When [Ce(C3H2O4)(OH)(H2O)4]⁺ dissolved in water (distorted pentagonal bipyramidal, singlet, ligand bound by 2 carboxyl O; ligand, in any protonation state: malonate) is calculated with ωB97M-V/SMD//B3LYP-D4 with no outer waters, the Wiberg bond order of the Ce–O(carboxyl) bond is 0.73, the Wiberg bond order of the Ce–hydroxide bond is 1.28, the smallest Wiberg bond order among the Ce–OH2 bonds is 0.34 and the largest Ce–O(water) Wiberg bond index is 0.38.